Relaxed structures from a DFT study of the reaction O-H* + Sn(NMe2)4 → O-Sn(NMe2)3* + HNMe2 (first ligand exchange) on hydroxylated monoclinic ZrO2(-111), with 2.3 terminal OH, 2.3 bridging OH and 2.3 H2O per nm²

They can include metastable forms and reference structures, such as a clean host or a free molecule. Learned potentials proposed many of the starting structures, and made any amorphous part.

A slab (C8H48N4O84SnZr36), relaxed in r2SCAN+rVV10 with the first 54 atoms held:
181
Lattice="11.9703 0 0 -4.9808 11.1149 0 0 0 30" pbc="T T F"
H 5.86 0.413 6.001
H 0.212 4.119 6
H 6.529 7.819 6
H 2.756 1.686 6.136
H 9.077 5.382 6.142
H 3.428 9.094 6.138
O 3.111 2.58 6.241
H 2.304 3.185 6.204
O -2.541 6.278 6.242
H 8.622 6.88 6.203
O 3.781 9.988 6.242
H 2.974 10.592 6.203
O 6.649 0.411 6.551
O 0.999 4.117 6.552
O 7.317 7.815 6.551
H 7.423 2.475 6.791
H 1.771 6.178 6.793
H -3.879 9.885 6.791
O 7.936 3.178 7.227
O 2.284 6.882 7.227
O -3.366 10.587 7.227
O 10.723 0.509 7.805
O 5.073 4.215 7.805
O -0.578 7.92 7.805
O 4.259 0.51 7.94
O -1.391 4.214 7.941
O 4.928 7.92 7.941
Zr 9.599 2.321 8.351
Zr 3.822 2.596 8.441
Zr 3.948 6.026 8.35
Zr -1.828 6.301 8.441
Zr -1.702 9.731 8.35
Zr 4.492 10.006 8.441
O 8.315 0.715 8.514
O 2.665 4.42 8.515
O -2.986 8.125 8.513
Zr 6.312 0.16 8.611
O 1.773 2 8.566
Zr 0.662 3.865 8.612
O 8.094 5.705 8.568
Zr 6.982 7.569 8.611
O 2.442 9.41 8.565
Zr 0.514 0.441 8.912
Zr 6.833 4.146 8.912
Zr 1.183 7.851 8.912
O 5.869 2.146 9.228
O 0.219 5.851 9.228
O 6.539 9.556 9.228
O -0.573 2.288 9.497
O 5.747 5.994 9.497
O 0.096 9.698 9.497
O 8.567 3.174 9.825
O 2.917 6.88 9.825
O -2.733 10.584 9.825
O 3.789 2.926 10.49
O -1.868 6.626 10.489
O 4.45 10.327 10.49
O 6.683 0.217 10.882
O 1.03 3.913 10.89
O 7.353 7.618 10.868
O 0.888 7.749 11.045
O 0.215 0.342 11.057
O 6.543 4.036 11.055
Zr 5.51 2.045 11.403
Zr -0.127 5.754 11.393
Zr 6.195 9.453 11.392
O 4.234 0.449 11.57
O -1.407 4.168 11.61
Zr 6.072 6.052 11.649
O 4.913 7.865 11.592
Zr 0.407 9.767 11.648
Zr -0.267 2.368 11.714
Zr 8.604 3.581 11.849
Zr 2.947 7.269 11.834
Zr -2.718 10.981 11.838
O 9.736 1.74 11.883
O 4.11 5.432 11.9
O -1.55 9.152 11.888
Zr 8.473 0.146 12.069
Zr 2.828 3.845 12.082
Zr -2.834 7.568 12.075
O 1.778 1.879 12.432
O 8.121 5.585 12.423
O 2.454 9.277 12.419
O 7.327 2.006 12.642
O 1.666 5.715 12.606
O -3.994 9.42 12.605
O 4.512 2.85 13.004
O -1.101 6.662 12.983
O 5.206 10.349 12.992
O 6.142 6.549 13.646
O -0.262 2.764 13.744
O 0.488 10.284 13.666
O 8.984 3.689 14.026
O 3.3 7.367 13.977
O -2.378 11.048 13.981
O 8.113 0.055 14.24
O 2.484 3.787 14.241
O -3.166 7.493 14.238
Zr 2.207 9.181 14.546
Zr 1.507 1.789 14.556
O 6.497 3.92 14.563
Zr 7.836 5.484 14.574
O 0.903 7.641 14.739
O 0.205 0.238 14.847
Zr 7.706 2.098 14.779
Zr 2.027 5.774 14.826
Zr -3.615 9.493 14.862
Zr -1.123 7.046 15.003
Zr 5.204 10.754 15.014
Zr 4.544 3.35 15.066
O 0.03 5.217 15.1
Zr 5.087 7.305 15.13
O 6.384 8.91 15.056
Zr -0.589 11.022 15.151
O 5.83 1.492 15.334
Zr -1.288 3.631 15.368
O 9.672 1.652 15.527
O 4.06 5.435 15.49
O -1.549 9.135 15.498
O 3.311 1.691 15.638
O -2.389 5.487 15.74
O 3.926 9.109 15.729
O 0.575 2.761 16.22
O 6.673 6.335 16.183
O 1.003 9.959 16.293
H 1.113 3.438 16.648
O 7.735 3.228 16.764
H 6.76 3.466 16.799
H 1.555 10.56 16.8
O 1.815 5.844 16.929
O -3.762 9.853 16.923
O 5.15 3.596 17.143
H 6.965 6.017 17.097
H 0.045 8.268 17.061
H 4.988 4.543 17.238
H 0.559 6.791 17.218
O -0.278 7.356 17.173
H 6.757 10.243 17.285
O 5.76 10.467 17.276
H 2.652 5.876 17.398
H 5.299 9.63 17.407
H -2.995 9.673 17.469
H 7.367 1.002 17.757
N 10.365 3.5 17.866
H -2.641 6.68 17.878
H 9.923 1.429 18.005
H -0.341 1.806 17.96
H -0.898 5.461 18.244
H 7.955 7.742 18.161
H 0.344 4.212 18.302
C 10.671 2.135 18.36
H 5.951 2.825 18.398
C -0.696 4.437 18.55
H 5.9 0.484 18.633
Sn 8.407 3.815 18.638
N 7.588 5.724 18.582
C 8.498 6.874 18.553
C 6.852 1.019 18.717
N 6.619 2.421 19.105
H 6 6.928 19.21
H 5.706 5.193 19.365
H 7.469 0.518 19.464
H 10.725 2.116 19.454
C 6.466 5.969 19.478
H -3.073 7.142 19.54
H -0.791 4.358 19.641
H 4.961 2.037 20.347
C 5.956 2.487 20.417
H 6.75 6.029 20.538
H 5.865 3.521 20.739
N 8.778 3.675 20.684
H 8.793 1.572 20.787
H 9.064 5.743 20.902
H 6.539 1.949 21.161
C 9.087 2.446 21.37
C 9.244 4.813 21.438
H 10.164 2.337 21.59
H -1.648 4.768 21.668
H 8.563 2.395 22.339
H 8.716 4.881 22.403

A slab (C8H48N4O84SnZr36), relaxed in r2SCAN+rVV10 with the first 54 atoms held:
181
Lattice="11.9703 0 0 -4.9808 11.1149 0 0 0 30" pbc="T T F"
H 5.86 0.413 6.001
H 0.212 4.119 6
H 6.529 7.819 6
H 2.756 1.686 6.136
H 9.077 5.382 6.142
H 3.428 9.094 6.138
O 3.111 2.58 6.241
H 2.304 3.185 6.204
O -2.541 6.278 6.242
H 8.622 6.88 6.203
O 3.781 9.988 6.242
H 2.974 10.592 6.203
O 6.649 0.411 6.551
O 0.999 4.117 6.552
O 7.317 7.815 6.551
H 7.423 2.475 6.791
H 1.771 6.178 6.793
H -3.879 9.885 6.791
O 7.936 3.178 7.227
O 2.284 6.882 7.227
O -3.366 10.587 7.227
O 10.723 0.509 7.805
O 5.073 4.215 7.805
O -0.578 7.92 7.805
O 4.259 0.51 7.94
O -1.391 4.214 7.941
O 4.928 7.92 7.941
Zr 9.599 2.321 8.351
Zr 3.822 2.596 8.441
Zr 3.948 6.026 8.35
Zr -1.828 6.301 8.441
Zr -1.702 9.731 8.35
Zr 4.492 10.006 8.441
O 8.315 0.715 8.514
O 2.665 4.42 8.515
O -2.986 8.125 8.513
Zr 6.312 0.16 8.611
O 1.773 2 8.566
Zr 0.662 3.865 8.612
O 8.094 5.705 8.568
Zr 6.982 7.569 8.611
O 2.442 9.41 8.565
Zr 0.514 0.441 8.912
Zr 6.833 4.146 8.912
Zr 1.183 7.851 8.912
O 5.869 2.146 9.228
O 0.219 5.851 9.228
O 6.539 9.556 9.228
O -0.573 2.288 9.497
O 5.747 5.994 9.497
O 0.096 9.698 9.497
O 8.567 3.174 9.825
O 2.917 6.88 9.825
O -2.733 10.584 9.825
O 3.79 2.933 10.491
O -1.865 6.628 10.488
O 4.453 10.334 10.487
O 6.685 0.221 10.882
O 1.03 3.914 10.888
O 7.355 7.617 10.867
O 0.888 7.749 11.046
O 0.216 0.345 11.056
O 6.543 4.037 11.056
Zr 5.51 2.048 11.403
Zr -0.122 5.752 11.392
Zr 6.193 9.453 11.389
O 4.233 0.451 11.555
O -1.409 4.167 11.602
O 4.911 7.864 11.577
Zr 0.407 9.77 11.647
Zr -0.267 2.371 11.715
Zr 6.071 6.055 11.654
Zr 8.603 3.582 11.849
Zr 2.947 7.269 11.837
Zr -2.717 10.988 11.833
O 9.74 1.742 11.895
O 4.112 5.433 11.906
O -1.546 9.152 11.896
Zr 8.475 0.148 12.068
Zr 2.826 3.848 12.084
Zr -2.831 7.565 12.071
O 1.775 1.887 12.428
O 8.118 5.583 12.425
O 2.456 9.281 12.413
O 7.327 2.011 12.645
O 1.667 5.711 12.608
O -3.988 9.421 12.596
O 4.507 2.846 13.006
O -1.105 6.643 12.984
O 5.2 10.33 12.987
O 6.145 6.578 13.647
O 0.502 10.315 13.659
O -0.254 2.798 13.751
O 8.989 3.687 14.031
O 3.304 7.367 13.974
O -2.356 11.066 13.967
O 8.123 0.073 14.238
O -3.167 7.496 14.231
O 2.482 3.792 14.254
Zr 2.208 9.186 14.534
Zr 1.512 1.788 14.551
O 6.498 3.926 14.554
Zr 7.835 5.493 14.576
O 0.211 0.236 14.749
O 0.901 7.645 14.697
Zr 7.71 2.104 14.786
Zr 2.034 5.783 14.838
Zr -3.601 9.502 14.828
Zr -1.113 7.054 14.997
Zr 5.201 10.739 15.015
Zr 4.545 3.361 15.064
Zr 5.089 7.326 15.142
O 6.401 8.929 15.105
Zr -0.584 11.036 15.147
O 0.05 5.215 15.16
O 5.836 1.505 15.347
Zr -1.291 3.635 15.368
O -1.531 9.131 15.449
O 4.068 5.442 15.49
O 3.312 1.701 15.64
O 9.674 1.659 15.575
O -2.386 5.497 15.734
O 3.929 9.123 15.689
O 6.673 6.335 16.172
O 0.519 2.671 16.254
O 1.001 9.958 16.285
H 1.074 3.296 16.736
O 7.736 3.282 16.772
H 6.758 3.506 16.793
H 1.563 10.528 16.817
O 1.862 6 16.933
O -3.646 9.972 16.873
H 0.048 8.353 17.013
O 5.143 3.611 17.144
H 6.94 6.038 17.102
H 4.958 4.554 17.237
H 0.582 6.893 17.215
O -0.267 7.44 17.155
H 6.875 10.332 17.202
O 5.941 10.743 17.192
H 11.111 0.568 17.302
H 2.696 6.046 17.405
H -2.927 9.63 17.408
H 7.374 1.049 17.76
H -2.768 6.811 17.828
N 10.346 3.62 17.931
H -1.064 5.651 18.109
H -0.24 2.058 18.242
H 0.276 4.524 18.214
H 7.809 7.826 18.194
H 10.015 1.573 18.361
H 5.938 2.863 18.384
C -0.77 4.681 18.495
C 8.397 6.97 18.545
H 5.896 0.526 18.612
C 10.739 2.361 18.59
N 7.524 5.793 18.591
C 6.845 1.063 18.712
Sn 8.359 3.893 18.654
N 6.599 2.462 19.102
H 5.886 6.951 19.176
H 5.657 5.21 19.373
H 7.45 0.56 19.468
C 6.385 6.019 19.473
H -3.137 7.235 19.517
H -0.816 4.695 19.592
H 10.791 2.478 19.677
H 4.891 2.124 20.288
C 5.905 2.52 20.4
H 6.659 6.113 20.533
N 8.712 3.771 20.703
H 8.697 1.67 20.834
H 5.86 3.545 20.757
H 9.026 5.838 20.892
H 6.437 1.926 21.139
C 8.966 2.549 21.422
C 9.175 4.915 21.45
H 10.027 2.432 21.705
H -1.725 4.855 21.712
H 8.388 2.513 22.361
H 8.621 5.011 22.399

A slab (C8H48N4O84SnZr36), relaxed in r2SCAN+rVV10 with the first 54 atoms held:
181
Lattice="11.9703 0 0 -4.9808 11.1149 0 0 0 30" pbc="T T F"
H 5.86 0.413 6.001
H 0.212 4.119 6
H 6.529 7.819 6
H 2.756 1.686 6.136
H 9.077 5.382 6.142
H 3.428 9.094 6.138
O 3.111 2.58 6.241
H 2.304 3.185 6.204
O -2.541 6.278 6.242
H 8.622 6.88 6.203
O 3.781 9.988 6.242
H 2.974 10.592 6.203
O 6.649 0.411 6.551
O 0.999 4.117 6.552
O 7.317 7.815 6.551
H 7.423 2.475 6.791
H 1.771 6.178 6.793
H -3.879 9.885 6.791
O 7.936 3.178 7.227
O 2.284 6.882 7.227
O -3.366 10.587 7.227
O 10.723 0.509 7.805
O 5.073 4.215 7.805
O -0.578 7.92 7.805
O 4.259 0.51 7.94
O -1.391 4.214 7.941
O 4.928 7.92 7.941
Zr 9.599 2.321 8.351
Zr 3.822 2.596 8.441
Zr 3.948 6.026 8.35
Zr -1.828 6.301 8.441
Zr -1.702 9.731 8.35
Zr 4.492 10.006 8.441
O 8.315 0.715 8.514
O 2.665 4.42 8.515
O -2.986 8.125 8.513
Zr 6.312 0.16 8.611
O 1.773 2 8.566
Zr 0.662 3.865 8.612
O 8.094 5.705 8.568
Zr 6.982 7.569 8.611
O 2.442 9.41 8.565
Zr 0.514 0.441 8.912
Zr 6.833 4.146 8.912
Zr 1.183 7.851 8.912
O 5.869 2.146 9.228
O 0.219 5.851 9.228
O 6.539 9.556 9.228
O -0.573 2.288 9.497
O 5.747 5.994 9.497
O 0.096 9.698 9.497
O 8.567 3.174 9.825
O 2.917 6.88 9.825
O -2.733 10.584 9.825
O 3.788 2.926 10.489
O -1.867 6.62 10.488
O 4.446 10.322 10.489
O 6.686 0.219 10.878
O 1.023 3.912 10.886
O 7.351 7.612 10.868
O 0.888 7.747 11.047
O 0.216 0.341 11.056
O 6.542 4.034 11.055
Zr 5.519 2.044 11.393
Zr -0.128 5.75 11.398
Zr 6.192 9.456 11.39
O 4.24 0.456 11.573
O -1.409 4.162 11.623
Zr 6.064 6.056 11.648
O 4.912 7.866 11.607
Zr 0.413 9.766 11.65
Zr -0.27 2.365 11.715
Zr 2.939 7.267 11.843
Zr -2.712 10.978 11.835
O 9.733 1.736 11.871
Zr 8.6 3.559 11.853
O 4.101 5.435 11.881
O -1.544 9.147 11.876
Zr 8.468 0.146 12.078
Zr 2.815 3.859 12.07
Zr -2.823 7.566 12.064
O 1.787 1.881 12.414
O 8.121 5.573 12.417
O 2.457 9.277 12.424
O 1.66 5.709 12.609
O -3.983 9.409 12.592
O 7.311 2.01 12.656
O 4.532 2.897 12.996
O -1.103 6.649 12.99
O 5.215 10.366 12.98
O -0.254 2.758 13.749
O 6.115 6.509 13.658
O 0.481 10.276 13.657
O 8.964 3.644 14.04
O 3.289 7.34 13.991
O -2.345 11.045 13.968
O 8.115 0.062 14.237
O 2.476 3.784 14.237
O -3.168 7.484 14.226
Zr 1.519 1.762 14.53
Zr 7.841 5.49 14.528
Zr 2.19 9.186 14.561
O 6.524 3.949 14.713
O 0.89 7.628 14.724
O 0.253 0.182 14.779
Zr 7.701 2.075 14.843
Zr -3.603 9.467 14.837
Zr 2.027 5.764 14.866
Zr 4.527 3.338 15.009
Zr -1.116 7.034 15.021
O 6.371 8.889 15.03
Zr 5.196 10.723 15.011
Zr 5.064 7.312 15.145
O 0.044 5.189 15.165
Zr -0.565 11.022 15.165
O 5.777 1.525 15.257
Zr -1.29 3.596 15.387
O 9.699 1.631 15.542
O 4.092 5.403 15.512
O -1.546 9.138 15.498
O 3.291 1.701 15.652
O -2.406 5.454 15.683
O 3.946 9.115 15.684
O 0.476 2.552 16.227
O 1.08 10.048 16.235
O 6.727 6.38 16.272
H 7.248 7.076 16.705
H 1.665 10.662 16.754
H 0.993 3.028 16.884
O 7.707 2.982 16.925
H 7.911 3.927 16.92
O 1.859 6.008 16.938
O -3.881 9.342 16.923
H 11.428 0.684 17.074
H -0.025 8.284 17.107
H 6.072 3.243 17.243
O 5.125 3.555 17.206
H 0.555 6.829 17.237
O -0.309 7.357 17.168
H 6.844 10.287 17.22
O 6.049 10.916 17.154
H 5.183 4.518 17.286
H 2.653 6.014 17.476
H -3.082 9.35 17.456
H 9 5.263 17.932
N 10.289 3.551 17.961
N 7.539 0.43 18.174
H 4.044 10.046 18.206
H -1.296 5.611 18.275
H 0.34 3.97 18.422
H 2.396 9.467 18.436
H 5.76 1.562 18.501
C -2.095 4.889 18.455
H 0.572 10.915 18.487
H -0.103 2.243 18.573
H 7.089 4.94 18.624
Sn 8.7 2.161 18.728
C -0.448 3.264 18.722
C 3.096 10.275 18.684
C 6.215 0.619 18.799
H 9.663 4.87 19.531
H 5.558 10.725 19.465
C 6.854 4.57 19.622
H 5.755 4.523 19.701
H -0.598 3.41 19.793
H 3.227 10.28 19.774
H 6.252 0.587 19.894
N 7.447 3.286 19.897
C 10.687 0.255 20.324
H -0.233 0.6 20.303
N 9.751 1.356 20.345
H 7.192 5.341 20.335
H 5.878 2.641 21.155
C 6.972 2.776 21.164
H 5.596 10.761 21.235
H 7.429 1.815 21.398
H 9.482 3.148 21.428
C 10.03 2.208 21.484
H -0.867 2.443 21.573
H 7.203 3.464 21.993
H 9.741 1.707 22.421

A slab (C8H48N4O84SnZr36), relaxed in r2SCAN+rVV10 with the first 54 atoms held:
181
Lattice="11.9703 0 0 -4.9808 11.1149 0 0 0 30" pbc="T T F"
H 5.86 0.413 6.001
H 0.212 4.119 6
H 6.529 7.819 6
H 2.756 1.686 6.136
H 9.077 5.382 6.142
H 3.428 9.094 6.138
O 3.111 2.58 6.241
H 2.304 3.185 6.204
O -2.541 6.278 6.242
H 8.622 6.88 6.203
O 3.781 9.988 6.242
H 2.974 10.592 6.203
O 6.649 0.411 6.551
O 0.999 4.117 6.552
O 7.317 7.815 6.551
H 7.423 2.475 6.791
H 1.771 6.178 6.792
H -3.879 9.885 6.791
O 7.936 3.178 7.227
O 2.284 6.882 7.227
O -3.366 10.587 7.227
O 10.723 0.509 7.805
O 5.073 4.215 7.805
O -0.578 7.92 7.805
O 4.259 0.51 7.94
O -1.391 4.214 7.941
O 4.928 7.92 7.941
Zr 9.599 2.321 8.351
Zr 3.822 2.596 8.441
Zr 3.948 6.026 8.35
Zr -1.828 6.301 8.441
Zr -1.702 9.731 8.35
Zr 4.492 10.006 8.441
O 8.315 0.715 8.514
O 2.665 4.42 8.515
O -2.986 8.125 8.513
Zr 6.312 0.16 8.612
O 1.773 2 8.566
Zr 0.662 3.864 8.612
O 8.094 5.704 8.568
Zr 6.982 7.569 8.612
O 2.442 9.41 8.565
Zr 0.514 0.441 8.912
Zr 6.834 4.146 8.912
Zr 1.183 7.85 8.912
O 5.869 2.146 9.228
O 0.219 5.851 9.228
O 6.539 9.556 9.228
O -0.573 2.288 9.497
O 5.747 5.994 9.497
O 0.096 9.698 9.497
O 8.567 3.174 9.825
O 2.917 6.88 9.825
O -2.733 10.584 9.825
O 3.772 2.893 10.499
O -1.882 6.593 10.492
O 4.44 10.288 10.489
O 6.674 0.194 10.88
O 1.025 3.909 10.881
O 7.337 7.606 10.88
O 0.22 0.332 11.045
O 0.89 7.737 11.046
O 6.542 4.046 11.053
Zr 5.511 2.047 11.407
Zr -0.131 5.749 11.4
Zr 6.193 9.445 11.391
O 4.254 0.456 11.667
Zr -0.257 2.343 11.65
O -1.405 4.168 11.653
Zr 6.053 6.059 11.708
O 4.921 7.862 11.677
Zr 0.414 9.746 11.654
O 9.732 1.735 11.832
Zr 8.585 3.567 11.835
O 4.084 5.437 11.839
O -1.568 9.146 11.819
Zr -2.71 10.962 11.84
Zr 2.946 7.251 11.856
Zr 8.472 0.144 12.059
Zr 2.823 3.852 12.085
Zr -2.833 7.562 12.069
O 1.799 1.857 12.433
O 2.463 9.248 12.445
O 8.091 5.578 12.455
O 7.311 2.002 12.603
O 1.667 5.706 12.624
O -3.994 9.401 12.604
O 4.58 3.017 13
O -1.081 6.733 12.971
O 5.245 10.398 12.973
O -0.244 2.699 13.662
O 0.414 10.057 13.683
O 6.026 6.378 13.768
O 8.891 3.62 13.976
O -2.379 11.001 13.986
O 3.278 7.302 14.065
O 8.117 0.034 14.191
O 2.465 3.734 14.237
O -3.191 7.457 14.235
Zr 1.506 1.749 14.56
Zr 7.794 5.456 14.586
Zr 2.168 9.149 14.581
O 0.242 0.189 14.825
Zr 7.667 2.007 14.818
O 5.665 1.436 14.9
O -0.01 5.166 14.86
Zr 2.015 5.702 14.88
Zr -3.628 9.436 14.854
O 6.585 3.866 15.031
Zr -1.143 6.996 15.014
O 0.929 7.575 15
Zr 5.195 10.726 14.992
Zr 4.525 3.286 15.067
Zr -1.289 3.591 15.113
O 6.334 8.882 15.063
Zr -0.599 10.971 15.148
Zr 5.013 7.285 15.348
O 9.709 1.694 15.495
O -1.573 9.068 15.541
O 4.054 5.327 15.619
O 3.249 1.661 15.674
O -2.392 5.39 15.684
O 3.932 9.161 15.685
O 0.36 2.71 16.254
O 6.831 6.48 16.28
O 1.083 10.142 16.258
H 0.857 3.468 16.633
H 7.348 7.233 16.608
H 1.612 10.895 16.613
O 7.374 1.423 16.853
O 1.523 5.277 16.877
O -3.869 9.417 16.944
H 11.354 0.885 17.061
H 5.991 2.245 17.156
O 5.202 2.856 17.208
H 0.299 6.249 17.222
O -0.47 6.918 17.25
H 6.864 10.519 17.239
O 6.045 11.093 17.186
H -0.044 7.784 17.327
H 8.194 1.399 17.354
H -3.022 9.405 17.4
H 2.175 5.154 17.605
H 3.047 8.922 17.692
H 2.369 7.289 17.809
H 5.517 3.557 17.857
H 7.486 5.474 18.003
N 4.486 7.407 17.97
H 5.284 9.343 18
C 3.128 7.964 18.205
H 7.949 3.822 18.401
H 6.472 8.083 18.364
C 5.44 8.4 18.515
H 3.554 2.898 18.651
H 1.805 3.019 18.812
C 7.47 4.729 18.793
N 6.096 4.405 19.171
N 2.815 4.796 19.242
C 2.76 3.335 19.252
Sn 4.603 5.793 19.329
H 2.936 8.146 19.273
H 0.771 4.925 19.649
H 8.068 5.075 19.646
H 5.277 8.583 19.585
H 6.546 2.494 19.903
H 1.649 6.42 19.941
C 1.713 5.335 20.033
H 2.801 2.921 20.271
C 6.077 3.421 20.255
H 5.058 3.185 20.56
H 6.629 3.768 21.139
H 1.785 5.075 21.098
H 6.905 6.122 21.158
N 4.844 6.546 21.218
H 6.54 7.831 21.451
H 2.89 7.256 21.563
H 4.133 8.519 21.64
C 6.206 6.799 21.651
C 3.919 7.459 21.858
H 6.291 6.634 22.734
H 3.977 7.339 22.949

A slab (C6H41N3O84SnZr36), relaxed in r2SCAN+rVV10 with the first 54 atoms held:
171
Lattice="11.9703 0 0 -4.9808 11.1149 0 0 0 30" pbc="T T F"
H 5.86 0.413 6.001
H 0.212 4.119 6
H 6.529 7.819 6
H 2.756 1.686 6.136
H 9.077 5.382 6.142
H 3.428 9.094 6.138
O 3.111 2.58 6.241
H 2.304 3.185 6.204
O -2.541 6.278 6.242
H 8.622 6.88 6.203
O 3.781 9.988 6.242
H 2.974 10.592 6.203
O 6.649 0.411 6.551
O 0.999 4.117 6.552
O 7.317 7.815 6.551
H 7.423 2.475 6.791
H 1.771 6.178 6.793
H -3.879 9.885 6.791
O 7.936 3.178 7.227
O 2.284 6.882 7.227
O -3.366 10.587 7.227
O 10.723 0.509 7.805
O 5.073 4.215 7.805
O -0.578 7.92 7.805
O 4.259 0.51 7.94
O -1.391 4.214 7.941
O 4.928 7.92 7.941
Zr 9.599 2.321 8.351
Zr 3.822 2.596 8.441
Zr 3.948 6.026 8.35
Zr -1.828 6.301 8.441
Zr -1.702 9.731 8.35
Zr 4.492 10.006 8.441
O 8.315 0.715 8.514
O 2.665 4.42 8.515
O -2.986 8.125 8.513
Zr 6.312 0.16 8.611
O 1.773 2 8.566
Zr 0.662 3.865 8.612
O 8.094 5.705 8.568
Zr 6.982 7.569 8.611
O 2.442 9.41 8.565
Zr 0.514 0.441 8.912
Zr 6.833 4.146 8.912
Zr 1.183 7.851 8.912
O 5.869 2.146 9.228
O 0.219 5.851 9.228
O 6.539 9.556 9.228
O -0.573 2.288 9.497
O 5.747 5.994 9.497
O 0.096 9.698 9.497
O 8.567 3.174 9.825
O 2.917 6.88 9.825
O -2.733 10.584 9.825
O 3.793 2.931 10.497
O -1.869 6.624 10.481
O 4.445 10.325 10.493
O 6.687 0.228 10.872
O 1.032 3.901 10.878
O 7.346 7.613 10.871
O 0.221 0.34 11.049
O 0.885 7.755 11.047
O 6.541 4.031 11.055
Zr 5.516 2.046 11.407
Zr -0.128 5.748 11.39
Zr 6.189 9.456 11.391
O 4.234 0.456 11.546
O -1.409 4.159 11.61
O 4.912 7.876 11.623
Zr -0.26 2.349 11.657
Zr 6.063 6.053 11.657
Zr 0.417 9.777 11.657
Zr 8.591 3.561 11.844
Zr -2.697 10.979 11.848
O 9.732 1.741 11.868
O 4.101 5.442 11.894
Zr 2.93 7.298 11.853
O -1.534 9.147 11.919
Zr 8.46 0.145 12.085
Zr 2.83 3.857 12.076
Zr -2.831 7.554 12.064
O 1.796 1.87 12.431
O 8.112 5.564 12.431
O 2.432 9.308 12.433
O 1.667 5.711 12.579
O -3.984 9.413 12.596
O 7.304 1.997 12.671
O 4.558 2.889 13.033
O -1.127 6.627 12.97
O 5.227 10.402 12.983
O -0.219 2.763 13.68
O 6.115 6.482 13.664
O 0.505 10.423 13.661
O 8.947 3.642 14.005
O 3.277 7.384 13.986
O -2.356 11.05 13.996
O 2.459 3.795 14.231
O -3.187 7.456 14.218
O 8.137 0.086 14.272
Zr 1.557 1.773 14.558
Zr 7.827 5.48 14.577
O 0.869 7.609 14.644
Zr 2.132 9.237 14.648
O 6.542 3.896 14.761
Zr 2.025 5.795 14.81
Zr -3.605 9.459 14.814
O 0.274 0.218 14.885
Zr 7.738 2.066 14.863
O 6.356 8.912 14.947
O 0.044 5.2 15.049
Zr -1.132 7.028 14.999
Zr 5.221 10.719 15.013
Zr 4.516 3.423 15.067
Zr 5.052 7.341 15.124
Zr -1.239 3.618 15.16
Zr -0.54 10.949 15.242
O 4.086 5.445 15.426
O -1.583 9.098 15.448
O 9.742 1.692 15.533
O 3.333 1.751 15.606
O 5.848 1.51 15.712
O -2.382 5.42 15.695
O 3.956 9.136 15.708
O 0.974 9.885 16.18
O 0.412 2.693 16.28
O 6.696 6.421 16.258
H 0.93 3.368 16.744
H 7.223 7.117 16.693
O 1.828 5.823 16.894
O -3.926 9.108 16.881
O 7.75 2.638 16.988
H 0.117 8.239 16.966
O -0.28 7.356 17.123
H 11.463 0.534 17.224
O 5.028 3.696 17.184
H 0.512 6.749 17.228
H 6.83 10.122 17.23
O 6.061 10.776 17.215
H 2.832 0.124 17.321
H 5.546 4.511 17.254
H 8.698 0.339 17.354
H 2.64 5.745 17.401
H -3.127 9.072 17.415
H 8.557 2.483 17.488
H 1.589 10.516 17.607
H -0.674 10.352 17.845
Sn 5.965 1.998 17.942
H 2.46 2.405 18.143
C -1.418 11.096 18.147
C 3.398 11.112 18.331
N 1.933 11.104 18.401
H 3.799 10.109 18.485
N 4.162 1.207 18.58
H 7.664 4.409 18.66
C 3.15 2.167 18.968
H -2.006 10.628 18.955
H 8.778 0.67 19.093
H 3.604 3.101 19.3
C 7.152 4.219 19.605
N 6.665 2.854 19.681
H 6.344 4.967 19.704
H 1.849 9.471 19.736
C 1.516 10.512 19.685
H 2.551 1.767 19.799
H 0.437 10.563 19.798
H 7.865 4.418 20.417
H 1.979 11.072 20.497
H 5.42 1.692 20.921
C 5.938 2.651 20.92
H 5.18 3.433 21.101
H 6.626 2.674 21.779
